DFT results

Task: estimate the PW6B95-D3(BJ)//ωB97X-D3(BJ) result for the protonolysis reaction IrF6 + (CH3)3CNH2 → Ir((CH3)3CNH)F5 + HF in the gas phase (remark: the same calculation in ωB97M-V missed its lab check on activation energies; strong spin-orbit coupling is left out).
Answer: ΔH_act at 298 K (quartet PES, separated reactants as zero) 42.5 kJ mol⁻¹

Q: What does ωB97M(2)//PBE0-D3(BJ) give for the gas-phase reaction GeMe3(nPr) → GeHMe3 + propene (remark: not checked against measurements)?
A: The one-step activation enthalpy at 298 K is 381.6 kJ mol⁻¹.

Q: What does PBE0-D3(BJ) give for the gas-phase reaction BiEt3 + H2O → BiEt2(OH) + C2H6 (remark: not checked against measurements; the barrier from the reactants' complex may be much higher)?
A: The enthalpy of activation at 298 K (one step, relative to separated reactants) is 149.4 kJ mol⁻¹ and the ΔS^‡ of the elementary step at 298 K and 1 bar, vs. separated reactants is -139 J/(mol K).

Task: estimate the RPBE//PBE0-D3(BJ) result for the gas-phase reaction Al(Me-amd)I2 → Al(CH3)I2 + CH3NCNCH3 (Me-amd: N,N'-dimethylacetamidinate) (remark: the same calculation in ωB97M-V missed its lab check on main-group barriers; a bond opens before this saddle, over an unknown barrier).
Answer: ΔH‡(298 K), single step 220.9 kJ mol⁻¹

Task: estimate the PBE0-D3(BJ)//ωB97X-D3(BJ) result for the gas-phase reaction Hf(CH3)2Cp2 + SiH(OSiH3)3 → HfH(CH3)2Cp + Si(OSiH3)3(cyclo[CHCHCHCHCH]) (second reactant: a molecular model of a hydride; surface modeled: silica) (remark: not checked against measurements; the saddle lies below the separated products; another of the model's groups binds in the highest saddle, which may lie too low).
Answer: activation enthalpy ΔH‡ at 298 K for the singlet pathway from isolated reactants 151.5 kJ mol⁻¹

Task: estimate the r2SCAN-D4//PBE0-D3(BJ) result for the gas-phase reaction Mo(NtBu)2(NMe2)2 + H2O → Mo(NtBu)2(NMe2)(OH) + HNMe2 (remark: not checked against measurements; the barrier from the reactants' complex may be much higher).
Answer: enthalpy of activation at 298 K (one step, relative to separated reactants) 3.0 kJ mol⁻¹

Q: What does CCSD(T)//ωB97X-D3(BJ) (ωB97X-V for some structures) give for the gas-phase addition pathway from WOF4 + CH3OH to W(CH3O)(OH)F4 (remark: not checked against measurements; its basis overbinds saddles with such heavy atoms, so the barrier is probably too low)?
A: The activation enthalpy ΔH‡ at 298 K for the singlet pathway from isolated reactants is 54.1 kJ mol⁻¹.

Task: estimate the ωB97M-V//PBE0-D3(BJ) result for the gas-phase reaction TaBr5 + H2S → TaBr4(SH) + HBr (remark: not checked against measurements; the barrier from the reactants' complex may be much higher).
Answer: enthalpy of activation at 298 K (one step, relative to separated reactants) 27.9 kJ mol⁻¹, single-step activation free energy from separated reactants at 298 K and 1 bar 73 kJ mol⁻¹, single-step activation free energy from separated reactants at 500 K and 1 bar 105 kJ mol⁻¹ and single-step activation free energy from separated reactants at 700 K and 1 bar 135 kJ mol⁻¹

Q: What does CCSD(T)//PBE0-D3(BJ) give for the gas-phase reaction SiCl3(OiPr) → SiHCl3 + Me2CO (remark: not checked against measurements)?
A: The one-step activation enthalpy at 298 K is 299.0 kJ mol⁻¹.

Task: estimate the PW6B95-D3(BJ)//ωB97X-D3(BJ) result for the gas-phase ligand exchange Rh(acac)3 + AlH3 → RhH(acac)2 + AlH2(acac) (acac: acetylacetonate) (remark: not checked against measurements).
Answer: activation enthalpy ΔH‡ at 298 K for the singlet pathway from isolated reactants 27.1 kJ mol⁻¹

Q: What does CCSD(T)//PBE0-D3(BJ) give for the gas-phase reaction SiH3(NsBu2) + NH3 → SiH2(NH2)(NsBu2) + H2 (remark: not checked against measurements; the barrier from the reactants' complex may be much higher)?
A: The enthalpy of activation at 298 K (one step, relative to separated reactants) is 159.1 kJ mol⁻¹.

Task: estimate the r2SCAN-D4//PBE0-D3(BJ) result for the gas-phase reaction Pt(MeCp)Me3 + NH3 → PtMe3(NH2) + MeCpH (remark: not checked against measurements; the saddle lies below the separated products; the barrier from the reactants' complex may be much higher).
Answer: enthalpy of activation at 298 K (one step, relative to separated reactants) 93.1 kJ mol⁻¹

Task: estimate the ωB97M(2)//PBE0-D3(BJ) result for the gas-phase reaction Si2Cl6 + NH3 → SiCl3(NH2) + SiHCl3 (remark: not checked against measurements; the barrier from the reactants' complex may be much higher).
Answer: enthalpy of activation at 298 K (one step, relative to separated reactants) 131.8 kJ mol⁻¹

Task: estimate the RPBE//PBE0-D3(BJ) result for the gas-phase reaction CH2CCHC(CH2)OH → CH2CCCCH2 + H2O (remark: the same calculation in ωB97M-V missed its lab check on main-group barriers).
Answer: ΔH‡(298 K), single step 288.2 kJ mol⁻¹

Task: estimate the r2SCAN-D4//ωB97X-D3(BJ) result for the gas-phase formation of Ga(HCOO)F2 and HF from GaF3 and HCOOH by protonolysis (remark: the same calculation in ωB97M-V missed its lab check on activation energies; the saddle lies below the separated products).
Answer: activation enthalpy ΔH‡ at 298 K for the singlet pathway from isolated reactants -70.5 kJ mol⁻¹

Q: What does ωB97M-V//ωB97X-D3(BJ) give for the gas-phase addition pathway from RuO4 + CH3OH to RuO2(OHCH2O)(OH) (remark: not checked against measurements; spin-contaminated)?
A: The activation enthalpy ΔH‡ at 298 K for the singlet pathway from isolated reactants is 71.1 kJ mol⁻¹.

Task: estimate the ωB97M-V//ωB97X-D3(BJ) result for the gas-phase abstraction GeH4 + H → GeH3 + H2 (remark: this method missed its lab check on activation energies).
Answer: activation enthalpy at 298 K relative to the separated reactants on the doublet surface 8.5 kJ mol⁻¹

Q: What does r2SCAN-D4//ωB97X-D3(BJ) give for the gas-phase reaction SiCl(CH3)3 + cyclo[NHSiH2NHSiH2] → Si(CH3)3(NHSiH2NHSiH2Cl) (second reactant: a molecular model of a silazane ring of two Si; surface modeled: silicon nitride) (remark: not checked against measurements; a structure keeps a stray imaginary mode)?
A: The activation enthalpy ΔH‡ at 298 K for the singlet pathway from isolated reactants is 87.4 kJ mol⁻¹.

Q: What does r2SCAN-D4//PBE0-D3(BJ) give for the gas-phase reaction AlH2Br → AlH + HBr (remark: not checked against measurements; the saddle lies below the separated products)?
A: The one-step activation enthalpy at 298 K is 263.6 kJ mol⁻¹.

Task: estimate the r2SCAN-D4//PBE0-D3(BJ) result for the gas-phase reaction RuCp2 + H2O → RuCp(OH) + CpH (remark: not checked against measurements; the saddle lies below the separated products; the barrier from the reactants' complex may be much higher).
Answer: enthalpy of activation at 298 K (one step, relative to separated reactants) 178.3 kJ mol⁻¹

Q: What does PBE0-D3(BJ)//ωB97X-D3(BJ) give for the gas-phase formation of MoO2(CH3O)F and HF from MoO2F2 and CH3OH by protonolysis (remark: the same calculation in ωB97M-V missed its lab check on activation energies)?
A: The activation enthalpy ΔH‡ at 298 K for the singlet pathway from isolated reactants is 4.7 kJ mol⁻¹.

Q: What does PBE0-D3(BJ) give for the gas-phase reaction NbCl5 + SiH4 → NbHCl4 + SiH3Cl (remark: not checked against measurements)?
A: The enthalpy of activation at 298 K (one step, relative to separated reactants) is 63.5 kJ mol⁻¹ and the ΔS^‡ of the elementary step at 298 K and 1 bar, vs. separated reactants is -136 J/(mol K).

Task: estimate the PBE0-D3(BJ)//ωB97X-D3(BJ) result for the gas-phase reaction Hf(CH3O)3Cp + HOSiH2OSiH2OH → Hf(OSiH2OSiH2OH)(CH3O)3 + CpH (second reactant: a molecular model of a pair of neighbouring silanols; surface modeled: silica) (remark: not checked against measurements; a proton relay through the neighboring OH wasn't searched, and can be far lower; another of the model's groups binds in the highest saddle, which may lie too low).
Answer: activation enthalpy ΔH‡ at 298 K for the singlet pathway from isolated reactants -12.4 kJ mol⁻¹

Q: What does CCSD(T)//ωB97X-D3(BJ) give for the gas-phase silylation reaction MoO2F2 + Si2H6 → MoO2(SiH3)F + SiH3F (remark: not checked against measurements; its basis overbinds saddles with such heavy atoms, so the barrier is probably too low)?
A: The activation enthalpy ΔH‡ at 298 K for the singlet pathway from isolated reactants is 121.9 kJ mol⁻¹.